Computed values

Compound; Case; Theory; Remark; Result
hydroxylated ZrO2(-111) in the monoclinic phase, with 4.5 bridging OH/nm²; "H2O adsorbed on a full inhibitor layer of aniline (bound by aniline + OH* → C6H6N* + H2O; 2.3 per nm²), 1.33 nm² cell, gas at 10 Pa"; transition-state theory on r2SCAN+rVV10; this method missed its lab check on layers' densities and losses; common logarithm of the fraction of sites occupied by the intact molecule at equilibrium at 250 °C, disregarding reactions -3.0
amorphous TiO2 with 4.1 OH per nm²; (cyclopentadienyl)trimethoxohafnium adsorbed, 1.46 nm² cell, gas at 10 Pa; transition-state theory on ωB97M-V//r2SCAN+rVV10; "not checked against measurements; one patch of a glass that a learned potential made"; common logarithm of the fraction of sites occupied by the intact molecule at equilibrium at 250 °C, disregarding reactions 0.0
clean TiN(100); "Mo(C6H6)2 adsorbed on a full inhibitor layer of butanethiol (bound by BuSH → C4H9S* + ½ H2; 5.6 per nm²), 1.78 nm² cell, gas at 10 Pa"; transition-state theory on optB88-vdW//r2SCAN+rVV10; "not checked against measurements; a structure isn't fully relaxed; its electronic state is in doubt; the reference layer relaxed to a lower form; with estimated vibrations"; common logarithm of the fraction of sites occupied by the intact molecule at equilibrium at 250 °C, disregarding reactions -8.9
amorphous SiO2 with 4.1 OH per nm²; "(benzene)(1,3-cyclohexadiene)ruthenium adsorbed on a full inhibitor layer of bis(dimethylamino)dimethylsilane (bound by SiMe2(NMe2)2 + H* → SiC4H12N* + C2H7N; 2.1 per nm²), less one molecule per cell,, 1.45 nm² cell, gas at 10 Pa"; transition-state theory on r2SCAN+rVV10; "not checked against measurements; one patch of a glass that a learned potential made; the reference layer relaxed to a lower form; the slab has a lower form; with estimated vibrations"; common logarithm of the fraction of sites occupied by the intact molecule at equilibrium at 250 °C, disregarding reactions -7.3
clean Cu(111); "NH3 adsorbed on a full inhibitor layer of aniline (bound by aniline → C6H6N* + ½ H2; 5.4 per nm²), 1.48 nm² cell, gas at 10 Pa"; transition-state theory on rev-vdW-DF2//r2SCAN+rVV10; "r2SCAN+rVV10 missed its lab check on layers' densities and losses; the reference surface relaxed to a lower form"; common logarithm of the fraction of sites occupied by the intact molecule at equilibrium at 250 °C, disregarding reactions -13.0
amorphous Ta2O5 surface with an OH density of 4.7 nm⁻²; "MoO2Cl2 adsorbed on a full inhibitor layer of ethanol (bound by EtOH + OH* → C2H5O* + H2O; 4.7 per nm²), 1.27 nm² cell, gas at 10 Pa"; transition-state theory on rev-vdW-DF2//r2SCAN+rVV10; "not checked against measurements; one patch of a glass that a learned potential made; the slab has a lower form; with estimated vibrations"; common logarithm of the fraction of sites occupied by the intact molecule at equilibrium at 400 °C, disregarding reactions -9.9
AlN(0001) surface terminated by NH2 on three quarters of the top Al and by NH3 on the remaining quarter; 3-hexyne adsorbed, 1.00 nm² cell, gas at 10 Pa; transition-state theory on ωB97M-V//r2SCAN+rVV10; "not checked against measurements; the polar slab has an unscreened field"; common logarithm of the fraction of sites occupied by the intact molecule at equilibrium at 250 °C, disregarding reactions -7.6
a-Si3N4 with an areal density of 4.3 per nm² for NH2 and 4.3 per nm² for NH; "bis(ethylcyclopentadienyl)ruthenium adsorbed on a full inhibitor layer of acetylacetone (enol) (bound by Hacac + NH2* → C5H7O2* + NH3; 3.4 per nm²), 1.16 nm² cell, gas at 10 Pa"; transition-state theory on rev-vdW-DF2//r2SCAN+rVV10; "not checked against measurements; one patch of a glass that a learned potential made; the slab has a lower form; with estimated vibrations"; common logarithm of the fraction of sites occupied by the intact molecule at equilibrium at 250 °C, disregarding reactions -8.7
clean W(110); "(cyclopentadienyl)tris(dimethylamido)hafnium adsorbed on a full inhibitor layer of hexanethiol (bound by HexSH → C6H13S* + ½ H2; 6.1 per nm²), less one molecule per cell,, 1.48 nm² cell, gas at 10 Pa"; transition-state theory on optB88-vdW//r2SCAN+rVV10; "not checked against measurements; the reference layer relaxed to a lower form; with estimated vibrations"; common logarithm of the fraction of sites occupied by the intact molecule at equilibrium at 250 °C, disregarding reactions -6.1
bare Ru(0001); "(cyclopentadienyl)tris(dimethylamido)hafnium adsorbed on a full inhibitor layer of HCOOH (bound by HCOOH → CHO2* + ½ H2; 7.6 per nm²), less one molecule per cell,, 1.57 nm² cell, gas at 10 Pa"; transition-state theory on rev-vdW-DF2//r2SCAN+rVV10; "not checked against measurements; with estimated vibrations"; common logarithm of the fraction of sites occupied by the intact molecule at equilibrium at 250 °C, disregarding reactions -7.6
clean Mo(110); bis(cyclopentadienyl)dihydridomolybdenum adsorbed, 1.12 nm² cell, gas at 10 Pa; transition-state theory on r2SCAN+rVV10; the adsorbed molecule has a nearly broken bond; common logarithm of the fraction of sites occupied by the intact molecule at equilibrium at 250 °C, disregarding reactions 0.0
pristine amorphous Al2O3; RuO4 adsorbed, 1.11 nm² cell, gas at 10 Pa; transition-state theory on optB88-vdW//r2SCAN+rVV10; "not checked against measurements; one patch of a glass that a learned potential made"; common logarithm of the fraction of sites occupied by the intact molecule at equilibrium at 250 °C, disregarding reactions -0.5
H-passivated 4H-SiC(0001) with one H atom per top-layer Si; Mo(CO)6 adsorbed, 0.98 nm² cell, gas at 10 Pa; transition-state theory on ωB97M-V//r2SCAN+rVV10; "not checked against measurements; on the hexagonally stacked one of this polytype's two terraces"; common logarithm of the fraction of sites occupied by the intact molecule at equilibrium at 250 °C, disregarding reactions -9.8
amorphous HfO2 surface with an OH density of 6.7 nm⁻²; "bis(ethylcyclopentadienyl)ruthenium adsorbed on a full inhibitor layer of acetic acid (bound by AcOH + OH* → C2H3O2* + H2O; 6.7 per nm²), less one molecule per cell,, 1.19 nm² cell, gas at 10 Pa"; transition-state theory on optB88-vdW//r2SCAN+rVV10; "not checked against measurements; one patch of a glass that a learned potential made; with estimated vibrations"; common logarithm of the fraction of sites occupied by the intact molecule at equilibrium at 250 °C, disregarding reactions -6.9